CF2C(O)CC(CF3)O adsorbed on the Rh (100) facet
functional: r2SCAN+rVV10//rev-vdW-DF2
remark: the same calculation in rev-vdW-DF2 missed its lab check
formation energy relative to H2O(g), CH4(g), HF(g) and H2(g): 8.62 eV

SiH2Cl* on Si-terminated RhSi(011) (MnP prototype, b < a < c) at a preadsorbed Cl coverage of 8.8 nm⁻², 1.58 nm² of surface per periodic cell
functional: r2SCAN+rVV10//rev-vdW-DF2
remark: the same calculation in rev-vdW-DF2 missed its lab check on clean surfaces; the layer rearranges into a higher form than its reference, and a lower one may exist; an adsorbed state may be short-lived
reaction energy to form it from the gases SiH4, HCl and H2: -1.59 eV
shift in adsorption energy vs. the clean surface (positive if weaker): 0.72 eV

interstitial H near the interface of amorphous Al2O3 on SnO(001), 0.0 Å into the SnO from interface 1, bonded to 1 O at charge +1, bonded to 1 Sn at charge -1, Fermi level at the VBM of SnO, against H2 molecules
functional: r2SCAN+rVV10
remark: one site in one model; not checked against measurements
formation energy of the defect with charge q = -1: 0.98 eV

monatomic hydrogen adsorbed on the Si-terminated (112) facet of tetragonal-phase WSi2 after adsorption of 14.5 oxygen atoms per square nanometer, 1.24 nm² of surface per periodic cell
functional: rev-vdW-DF2
remark: this method missed its lab check on clean surfaces; the surface itself rearranges; the layer rearranges into a lower form than its reference; may include a further rebuilding of the surface
formation energy w.r.t. H2 gas: -0.46 eV
shift in adsorption energy vs. the clean surface (positive if weaker): 0.12 eV